Simulation summary

With r²SCAN+D4, we obtain for cubic MoF6 a net magnetization of 0.00 μB per atom.
Calculations on Sr2HoNbO6 in I4/m, No. 87 with DFT-r2SCAN (remark: 4f moments left out) yield a net magnetization of 0.00 μB per atom.
With HSEsol, we obtain for CdZn2Te3 in Cc a net magnetization of 0.00 μB per atom.
With r²SCAN+rVV10, we obtain for HgZn4S5 in R3m, No. 160 a net magnetization of 0.00 μB per atom.
With r²SCAN+rVV10, we obtain for LaHBr2 in P63/mmc, No. 194 a net magnetization of 0.00 μB per atom.
Calculations on Sr5Si7 in P-62m with r²SCAN+rVV10 yield a net magnetization of 0.00 μB per atom.
With r²SCANh, we obtain for AgGaTeS in Cc, No. 9 a net magnetization of 0.00 μB per atom.
Calculations on SrSn3Se4 in Pm-3m, No. 221 with DFT-r2SCAN yield a net magnetization of 0.00 μB per atom.
Calculations on MgBeSn2As4 in I-4 with r²SCAN+rVV10 yield a net magnetization of 0.00 μB per atom.
Calculations on Sc5Zn2Sb in I4/mcm, No. 140 with DFT-r2SCAN yield a net magnetization of 0.00 μB per atom.
With r²SCAN+rVV10, we obtain for TlI in Fm-3m, No. 225 a net magnetization of 0.00 μB per atom.
Calculations on Cu3ScSe3 in R-3, No. 148 with DFT-HSE06 yield a net magnetization of 0.00 μB per atom.